Calculated properties

[HSE06-D3(BJ)//r2SCAN+rVV10] AlN(0001) with OH and H2O coadsorbed on first-layer Al at fractional coverages of 0.75 and 0.25, respectively, etch step *Al + *OH + HCl(g) → *Al-Cl + H2O(g) (HCl turning OH into H2O), 1.00 nm² surface cell (remark: not checked against measurements; a higher saddle may lie on the way; includes a rearrangement after desorption; other bonds change too; the polar slab has an unscreened field; the saddle covers only a later part of the step; the saddle may be that of another motion; the surface is metastable, as it has a lower form): effective barrier (largest energy rise from an earlier to a later state along the pathway, including desorption) = 0.51 eV
[ωB97M-V/C-PCM//B3LYP-D4] Zr–N bond breaking by OH⁻(aq) in the Zr(OH)3-NHZr(OH)3 cluster model of an oxidized Zr nitride surface, 3 additional explicit water molecules, 1 M etchant, hydrolysis (remark: this method missed its lab check; includes the metal's uptake of water; the metal may hold too few waters; forms with a further bridge, which can be much lower, were left out): ΔG of the reactant complex vs. separated reactants (25 °C) = -257.0 kJ mol⁻¹, Gibbs energy ΔG of the post-reactive complex relative to the reactants at infinite separation (25 °C) = -279.9 kJ mol⁻¹
[RPBE//r2SCAN+rVV10] sixfold-coordinated site on ScF3(100), reaction Sc(OCH3)* + F* + Si(CH3)3(OCH3)(g) → Sc(OCH3)2* + SiF(CH3)3(g) at a top Sc atom (originally bonded to 6 F), 1.62 nm² surface cell (remark: not checked against measurements): ΔE of ligand uptake = 0.14 eV
[B2GP-PLYP-D3(BJ)//ωB97X-D3(BJ)] gas-phase dissociative electron attachment e⁻ + Hf(NiPr2)(OMe)3 → Hf(NiPr2)(OMe)2⁻ + OCH3 (remark: not checked against measurements): thermodynamic energy threshold E_thr at 0 K = 4.95 eV
[r2SCAN on HSE06 geometries] 4H-SiC, Mg-on-Si substitution next to a vanadium-on-Si substitution, 4H polytype, charge -2, spin 1/2, on the quasi-cubic site of Si and the quasi-cubic site of Si, about C1 symmetry, nucleus: Si with 4 C at 1.81 to 1.91 Å, 3.1 Å from the atom with the most spin: Voronoi atomic spin population ρ = 0.009 electrons
[rev-vdW-DF2] amorphous InGaZnO4 surface model (OH coverage = 6.9 nm⁻²), band of the O-H stretch of weakly hydrogen-bonded OH bonded to Ga (one mode per cell) at the reacting site before the step O-H* + TiCl4 → O-TiCl3* + HCl, cell area 1.2 nm² (remark: not checked against measurements; one small patch, and a learned potential made the glass): infrared intensity I⊥ (per cell, field perpendicular to the surface plane) = 6.0 km/mol
[rev-vdW-DF2] NH2/H-terminated GaN(10-10) (one NH2 on each surface Ga, one H on each surface N), band of the bend of NH bonded to Ga and Si (the higher in wavenumber of 2 such; one mode per cell) at the reacting site after the step N-H* + SiMe3(NMe2) → N-SiMe3* + HNMe2, cell area 1.0 nm² (remark: the product may have lower forms): ω_harm = 1160 cm^-1
[HSE06 on r2SCAN geometries] indium gallium oxide (amorphous, 2 In per 1 Ga), O atom (bonded to 3 Ga; 2.74 Å from the defect) at an O vacancy holding one H (charge -1; as H on metal; the missing O was bonded to 2 In and 2 Ga; nearest metals In at 1.9 Å, Ga at 1.9 Å, Ga at 2.1 Å, In at 2.6 Å and Ga at 3.5 Å) (remark: such values missed their lab check; a learned potential made the glass; metals trap two of the electrons, and in HSE06 such forms are almost never as stable as charge +1): C_Q(¹⁷O) = 5.20 MHz
[r2SCAN+rVV10] BCl3 adsorbed on hydroxylated MgO(111), with 13.1 bridging OH per nm², coverage 1.09 per nm², intact (remark: a bond of the surface opens): net atoms-in-molecules (Bader) charge on the adsorbate = 0.02 e, adsorption-induced change in vacuum level, ΔE_vac = 2.86 eV
[TASK] near-interfacial V_O in an amorphous HfO2/Al2O3 bilayer, both layers amorphous, mixed Al/Hf coordination (2 Al, 1 Hf), 0.9 Å inside a-Al2O3 from interface 1 (remark: one site in one model; shallow levels aren't counted; a lower structure may be missing): stable charge state at the VBM of amorphous HfO2 = 2 e, stable charge state at the CBM of amorphous HfO2 = 0.00 e
[r²SCAN] heavily scandium-doped AlN (P63mc, 2.78% of the aluminum replaced, 1.3×10²¹ dopant atoms/cm³), periodic charge-neutral doping, pristine r2SCAN lattice constants, SOC not included (remark: not checked against measurements): host-band free-carrier count per dopant = 0.00
[rev-vdW-DF2] Au adatom on graphene, biaxial tensile strain ε = 1.5%, single-adatom limit (remark: the same calculation in r2SCAN+rVV10 missed its lab check on barriers): lowest-barrier direction's hop activation energy = 0.035 eV
[PW6B95-D3(BJ)//ωB97X-D3(BJ)] gas-phase Mo(N(CH3)2)4 + HCOOH → Mo(N(CH3)2)3(HCOO) + HN(CH3)2 (remark: the same calculation in ωB97M-V missed its lab check on transition metals' reaction enthalpies): ΔrH(298 K) = -54.8 kJ mol⁻¹
[DD-r2SCAN] HfZrO4 [Pc], Si on Hf's site next to Ta on Hf's site, an ordered alloy, in its lowest form at each charge (remark: not checked against measurements): lowest principal elastic dipole moment at charge -1 and EF = Ev (positive sign: defect expands the lattice) = -5.8 eV, intermediate principal value of the elastic dipole tensor (positive = expansive) for charge state -1, Fermi level at the VBM = 7.4 eV, P_max(q = -1, EF = E_VBM), largest eigenvalue of the elastic dipole tensor (positive = expansion) = 8.4 eV
[RPBE] S in fcc Au at the Σ = 11 symmetric tilt boundary, GB plane (113), rotation axis [1-10], one solute per 0.71 nm² of boundary area (remark: only its sign in r2SCAN was checked against measurements): Rice-Wang change in work of separation per solute atom, solute left in its as-cleaved position (negative if embrittling) = -1.30 eV
[PBEsol on HSE06 geometries] monoclinic ZrO2 [P21/c], Hf on Zr's site next to Si on Zr's site, charge -1, spin 1/2, about C1 symmetry: sum of Hf atomic spin populations = 0.01 electrons, sum of O atomic spin populations = 0.36 electrons, sum of Si atomic spin populations = 0.56 electrons, sum of Zr atomic spin populations = 0.07 electrons
[HSE] near-interfacial V_O in an amorphous HfO2/In2O3 bilayer, both layers amorphous, mixed Hf/In coordination (3 Hf, 1 In), 1.0 Å inside a-HfO2 from interface 1 (remark: one site in one model; one charge is only metastable; not converged with the cell's size; a lower structure may be missing; this method missed its lab check; includes rebonding): ε_vert(+1→+2) − E_VBM(a-In2O3) = 2.11 eV, relaxation energy after the vertical transition from charge +1 to +2 = 1.01 eV, configuration-coordinate difference ΔQ between the +2 and +1 charge states = 6.6 amu^½ Å
[r2SCAN+rVV10] otherwise clean Ge(001)-(2×1) surface, reaction SiCl3* → SiCl2* + Cl* (decomposition of an adsorbed fragment; the group's Cl moves to a surface Ge atom that is two bonds from its site, and its Si atom bonds to a surface Ge atom that is two bonds from its site) at the two atoms of one dimer (Ge-SiCl3 and Ge-Cl), 2.56 nm² surface cell (remark: the saddle may be that of another motion): ZPE correction to Ea = -0.02 eV
[HSE] near-interface oxygen interstitial in SiO2/4H-SiC(1-100), 0.0 Å into the 4H-SiC from interface 2, bonded to 1 C + 1 Si at charge +1, bonded to 2 Si at charge -2, Fermi level at the VBM of 4H-SiC, against O2 molecules (remark: one site in one model; its rebonding leaves an atom further out short of a bond; its depth differs with its charge; not checked against measurements): defect formation energy in charge state -1 = 2.51 eV
[rev-vdW-DF2] Al(hfac) adsorbed on Rh(100), hfac: hexafluoroacetylacetonate: shortest interfacial Al–Rh bond, adsorbate Al to surface Rh = 2.45 Å, shortest interfacial O–Rh bond, adsorbate O to surface Rh = 2.10 Å, shortest interfacial C–Rh bond, adsorbate C to surface Rh = 2.15 Å, d_max(O-C) within the adsorbate = 1.40 Å, maximum C-C bond length within the adsorbate = 1.54 Å, internal Al-C bond length of the adsorbate = 2.46 Å
[LAK + Landauer transport] C solute at the bcc W Σ13 (431)[-111] STGB, interstitial solute, areal density 3.91 nm⁻² (remark: the same calculation in r2SCAN missed its lab check on pure metals' clean boundaries; the solute changed the boundary's structure; the functionals differ widely on the added resistance; may not be converged): segregation-induced change in GB specific resistance = -0.16 fΩ m², resistance-area product = 1.74 fΩ m², mean electron reflection probability = 55.5 %, ballistic Landauer conductance per unit area = 0.3195 ×10¹⁵ S/m²
[LAK with a full core hole on r2SCAN geometries] indium zinc oxide (amorphous, 2 In per 1 Zn), O atom (neighbours Zn at 1.98 Å (which has 4 O), In at 2.16 Å (6 O), In at 2.19 Å (6 O), In at 2.30 Å (6 O)), pristine structure from quench run 6, 1 eV line broadening, absolute energy scale set by the measured peak of ZnO (remark: not checked against measurements; a learned potential made the glass): maximum cross-section σ_max of the 1st of 4 O K-edge absorption peaks = 1.14 Mb, O K-edge absorption cross section at the 2nd of 4 peaks = 0.67 Mb, photoabsorption cross-section σ at the 3rd of 4 O K-edge peaks = 0.68 Mb, O K-edge absorption cross section at the 4th of 4 peaks = 0.35 Mb
[LDA] Cd-doped zinc-blende ZnS (4.17% of cations replaced), cell and ions relaxed to zero stress, single Zn46Cd2S48 SQS cell (remark: not checked against measurements): E − Ewz = -6.7 meV per formula unit
[HSE] adjacent Zr-on-Mo and O-on-S substitution pair in suspended monolayer 2H-MoS2 (remark: such sites, shapes and spins missed their lab check): d(O–Mo) to the nearest neighbour at q = -1 = 2.04 Å, Bader charge on O (q = -1) = -1.15 e, overall spin moment when the charge is -2 = 0.0 μ_B, d(Zr–O) to the nearest neighbour at q = -2 = 2.11 Å, Bader charge on Zr (q = -2) = 1.99 e, d(O–Mo) to the nearest neighbour at q = -2 = 2.03 Å
[harmonic transition-state theory on optB88-vdW//rev-vdW-DF2] formation of CH2CHCH2* and H* from CH3CHCH2* on the Al/Co-terminated CoAl(110) slab with AlCl preadsorbed at a surface density of 6.6 nm⁻², surface cell area 0.91 nm² (remark: the same calculation in rev-vdW-DF2 missed its lab check on clean surfaces' barriers; the layer rearranges into a higher form than its reference, and a lower one may exist): decadic logarithm of the forward rate coefficient in s⁻¹ at 200 °C = -1.5, decadic logarithm of the forward rate coefficient in s⁻¹ at 300 °C = 1.0, decadic logarithm of the forward rate coefficient in s⁻¹ at 400 °C = 2.8, base-10 logarithm of the reaction probability per incident gas molecule at 300 °C, if not blocked by the layer = -14.3
[LAK on r2SCAN geometries] amorphous In-Ga-Zn-O (In:Ga:Zn = 4:1:1), O atom (neighbours Ga at 1.83 Å (which has 2 O), In at 2.07 Å (5 O), In at 2.08 Å (5 O); 2.58 Å from the defect) at an O vacancy holding one H (charge 0; as H on metal; the missing O was bonded to 3 In; nearest metals Ga at 2.0 Å, In at 2.3 Å, In at 2.3 Å, In at 2.6 Å and In at 3.7 Å) (remark: not checked against measurements; a learned potential made the glass; the structure isn't a minimum in HSE06; it may ionize in a larger cell; this form is never the stable one in HSE06): isotropic hyperfine interaction constant of the ¹⁷O nucleus = -28.6 MHz, ¹⁷O hyperfine tensor eigenvalue closest to zero = -16.1 MHz, intermediate-magnitude principal value of the ¹⁷O hyperfine tensor = -16.6 MHz, largest-magnitude principal value of the ¹⁷O hyperfine tensor = -53.1 MHz
[r2SCAN+rVV10] Q³ α-cristobalite SiO2(101) surface (4.9 SiOH nm⁻²), band of the C-C stretch of CH2 bonded to two C (mixed with the bend of CH bonded to two C and Ir; the 4th highest in wavenumber of 4 such; one mode per cell) at the reacting site after the step O-H* + Ir(EtCp)(cod) → O-Ir(cod)* + EtCpH (cod = 1,5-cyclooctadiene), cell area 1.6 nm² (remark: the product may have lower forms): average bond length for the stretching mode = 1.522 Å, bond-projected interatomic force constant in Cartesian coordinates = 17.8 eV/Å², band composition (share of the assigned motion) = 38 %
[r²SCAN] indium gallium oxide (amorphous, 1 In per 2 Ga), O atom (bonded to 4 Ga; 2.77 Å from the defect) at an O vacancy holding one H (charge +1; as H on metal; the missing O was bonded to 1 In and 2 Ga; nearest metals Ga at 1.8 Å, Ga at 1.9 Å, In at 2.1 Å, Ga at 3.0 Å and Ga at 3.3 Å) (remark: such values missed their lab check; a learned potential made the glass): C_Q(¹⁷O) = -2.93 MHz, EFG tensor asymmetry = 0.68
[r2SCAN with semicore states] indium zinc oxide (amorphous, 1 In per 1 Zn), Zn atom (bonded to 5 O at 1.96 to 2.20 Å), quenched, defect-free, sample ID 5 (remark: such values missed their lab check; a learned potential made the glass): nuclear quadrupole coupling constant C_Q of ⁶⁷Zn = -14.5 MHz
[binary-encounter-Bethe (BEB) theory on G0W0 levels//ωB97X-D3(BJ)] gaseous TaF5(OMe2), name: (dimethyl ether)pentafluorotantalum (remark: not checked against measurements): total ionization cross section at an incident electron energy of 15 eV = 0.248 Å², total ionization cross section at an incident electron energy of 20 eV = 2.96 Å², total ionization cross section at an incident electron energy of 30 eV = 8.28 Å², total ionization cross section at an incident electron energy of 50 eV = 13.8 Å², total ionization cross section at an incident electron energy of 70 eV = 16.0 Å², total ionization cross section at an incident electron energy of 100 eV = 16.8 Å²
[LDA on r2SCAN+rVV10 geometries] F replacing N at the 180° (21-30) DW in wurtzite-phase GaN, IDB* wall with one kink per 2.5 unit cells, moving by kink propagation, q = +2, wall area per defect 87 Å² (remark: not checked against measurements; uncorrected for its images' field, which can attract the wall): binding energy between defect and domain wall, Eb > 0 for attraction = 0.357 eV, magnitude of the energy change of the defect from one domain to the other = 0.000 eV
[r²SCAN] As on Si's site with added H near the interface of SiO2 on Si0.75Ge0.25(001) strained to Si, 3.5 Å into the Si0.75Ge0.25 from interface 1 (remark: one site in one model; the passivant doesn't stay bonded at the defect; its depth differs with its charge; not checked against measurements): H binding energy (positive if bound) relative to interstitial H 8.3 Å into Si0.75Ge0.25, Fermi level at the Si0.75Ge0.25 VBM = 0.09 eV, E_bind(H) w.r.t. H_i 8.3 Å into Si0.75Ge0.25, positive if bound, EF = E_midgap of Si0.75Ge0.25 = 0.59 eV, dissociation energy to interstitial H 8.3 Å inside the Si0.75Ge0.25, Fermi level at the bottom of the Si0.75Ge0.25 conduction band = 0.59 eV